Calculated properties

DFT (r2SCAN) predicts that Nb on the Si site in CdCu2S4Si [#31] (1 in every 4 substituted) has a total spin moment ms of the cell of 1 μB and a largest single-site spin moment (m_max) of 0.620 μB.

DFT (PBEsol) gives Cu on the Fe site (next to 8 Fe) in Fe9Ni2Pt [#123] (1 in every 18 substituted) (remark: doubtful: the cells may differ in a second way, such as a distortion that only some of them made, so their differences needn't come from the stated change) a total spin moment ms of the cell of 40.87 μB.

r2SCAN+D3(BJ) predicts that a neutral Cl vacancy in Cl6Li2Te [#162] (calculated in a cell of 27 atoms) has a total spin moment ms of the cell of 1 μB and a largest single-site spin moment (m_max) of 0.365 μB.

DSH gives Cd on the In site (site 1 of 2) in GeIn2O6Zn [#146] (1 in every 8 substituted) a total spin moment ms of the cell of 1 μB.

PBEsol+SOC predicts that Nb on the Al site in cubic aluminium arsenide (1 in every 27 substituted) has a total spin moment ms of the cell of 1.993 μB, a largest single-site spin moment (m_max) of 1.246 μB and a magnitude of the largest atomic orbital magnetic moment of 0.066 μB.

DFT (r2SCAN) predicts that a neutral Zn vacancy (site 1 of 7) in HgS7TeZn7 [#6] (calculated in a cell of 32 atoms) (remark: doubtful: the moment doesn't fit the electron count, so bands are partly filled on this k-mesh) has a total spin moment ms of the cell of 1.099 μB and a largest single-site spin moment (m_max) of 0.197 μB.

AM05 predicts that vanadium on the Mn site in β-Al9Mn3Si (1 in every 6 substituted) (remark: doubtful: the moment doesn't fit the electron count, so bands are partly filled on this k-mesh) has a total spin moment ms of the cell of 3.36 μB and a largest single-site spin moment (m_max) of 1.058 μB.

DFT (PBEsol) predicts that a neutral P vacancy in AgAuK4P2 [#12] (calculated in a cell of 32 atoms) (remark: doubtful) has a total spin moment ms of the cell of 0.333 μB and a largest single-site spin moment (m_max) of 0.018 μB.

DFT (PBEsol) predicts that Zn on the Al site (site 1 of 4) in Al7PSb6 [#119] (1 in every 14 substituted) (remark: doubtful) has a total spin moment ms of the cell of 0.229 μB and a largest single-site spin moment (m_max) of 0.029 μB.

DFT (LDA) gives Au on the Hg site in Hg2LiS4Tl [#121] (1 in every 8 substituted) (remark: doubtful) a total spin moment ms of the cell of 0.014 μB and a largest single-site spin moment (m_max) of 0.004 μB.

hybrid DFT (HSE06) gives Cd5HgSbSe5 [#146] (near configuration) (remark: doubtful) a total spin moment ms of the cell of 0.500 μB and a largest single-site spin moment (m_max) of 0.153 μB.

DFT (r2SCAN) gives a neutral F interstitial in Ag5InF8 [I-4] (28-atom cell) a total spin moment ms of the cell of 1 μB and a largest single-site spin moment (m_max) of 0.332 μB.

rev-vdW-DF2 predicts that a neutral Br vacancy (site 2 of 2) in manganese dibromide [#186] (calculated in a cell of 24 atoms) has a total spin moment ms of the cell of 39 μB and a largest single-site spin moment (m_max) of 4.401 μB.

DFT (LDA) predicts that As on the Se site in BSSe [#2] (1 in every 12 substituted) has a total spin moment ms of the cell of 1 μB and a largest single-site spin moment (m_max) of 0.550 μB.

optB88-vdW predicts that vanadium on the Ge site in germanium oxide [#87] (with 25% vanadium) has a total spin moment ms of the cell of 1 μB and a largest single-site spin moment (m_max) of 0.936 μB.

hybrid DFT (HSE06) gives neutral interstitial O in CoMnNi6 [#12] (calculated in a cell of 32 atoms) (remark: doubtful: the cells may be in different spin or electronic states, so their differences needn't come from the stated change) a total spin moment ms of the cell of 42.85 μB.

DFT (PBEsol) predicts that a neutral Sr vacancy in NiO6PtSr3 [#167] (calculated in a cell of 44 atoms) (remark: doubtful: the moment doesn't fit the electron count, so bands are partly filled on this k-mesh) has a total spin moment ms of the cell of 9.82 μB and a largest single-site spin moment (m_max) of 1.641 μB.

MVS gives a neutral Br-on-Pb antisite in BaBr2HgO2Pb [#8] (calculated in a cell of 28 atoms) a total spin moment ms of the cell of 1.002 μB and a largest single-site spin moment (m_max) of 0.425 μB.

r2SCAN+D3(BJ) predicts that a neutral Al vacancy in AlGaS3 [#36] (calculated in a cell of 30 atoms) has a total spin moment ms of the cell of 2.996 μB and a largest single-site spin moment (m_max) of 0.493 μB.

DFT (PBEsol) predicts that Sn substituting for In (site 2 of 2) in Gd3InO6 [R-3] (1 in 4) has a total spin moment ms of the cell of 83.07 μB and a largest single-site spin moment (m_max) of 6.840 μB.

r2SCAN+D3(BJ) predicts that Se substituting for Br (next to 2 Tl) in Cs2Tl3Br5 [C2/m] (1 in 15) has a total spin moment ms of the cell of 1 μB and a largest single-site spin moment (m_max) of 0.429 μB.

DFT (PBEsol) gives Sb on the Ti site (site 1 of 2) in Cu2O8Ti3 [#12] (1 in every 6 substituted) (remark: not the ground state) a total spin moment ms of the cell of 3 μB and a largest single-site spin moment (m_max) of 0.495 μB.

DFT (PBEsol) predicts that As on the O site (site 4 of 4) in BaH2I2O7 [#15] (1 in every 14 substituted) has a total spin moment ms of the cell of 1 μB and a largest single-site spin moment (m_max) of 0.183 μB.

DFT (PBEsol) predicts that a neutral Sr vacancy in Sr2ZrTiO6 [C2/m] (30-atom cell) (remark: doubtful: the moment doesn't fit the electron count, so bands are partly filled on this k-mesh) has a total spin moment ms of the cell of 1.585 μB and a largest single-site spin moment (m_max) of 0.174 μB.

DFT (LDA) predicts that Hg on the In site (site 2 of 4) in AlAs3In4P2 [#8] (1 in every 12 substituted) (remark: doubtful) has a total spin moment ms of the cell of 0.000 μB and a largest single-site spin moment (m_max) of 0.000 μB.

hybrid DFT (HSE06) gives Ce substituting for Nb in Cu3Nb2O8 [P-1] (1 in 4) (remark: not the ground state; doubtful) a total spin moment ms of the cell of 3 μB and a largest single-site spin moment (m_max) of 0.744 μB.

HLE16 gives Cl substituting for S (site 1 of 2) in SnC2N2S2 [P-1] (1 in 8) a total spin moment ms of the cell of 0.996 μB and a largest single-site spin moment (m_max) of 0.411 μB.

DFT (r2SCAN) predicts that vanadium on the Si site in CdI2-type silicon(IV) sulfide [#164] (1 in every 9 substituted) has a total spin moment ms of the cell of 1 μB and a largest single-site spin moment (m_max) of 1.122 μB.

mBEEF predicts that a neutral Cs vacancy (site 1 of 2) in Cs2SeS2 [Cmc21] (40-atom cell) has a total spin moment ms of the cell of 1.003 μB and a largest single-site spin moment (m_max) of 0.111 μB.

OFR2 predicts that Cd on the Y site in 3R-CuO2Y (1 in every 7 substituted) has a total spin moment ms of the cell of 1 μB and a largest single-site spin moment (m_max) of 0.118 μB.

DFT (r2SCAN) predicts that a neutral In vacancy (site 1 of 3) in Ga2In3N5 [#160] (calculated in a cell of 30 atoms) has a total spin moment ms of the cell of 3 μB and a largest single-site spin moment (m_max) of 0.738 μB.

DFT (PBEsol) predicts that a neutral Li-on-Cu antisite in CuLi5O4 [#12] (calculated in a cell of 40 atoms) has a total spin moment ms of the cell of 2 μB and a largest single-site spin moment (m_max) of 0.374 μB.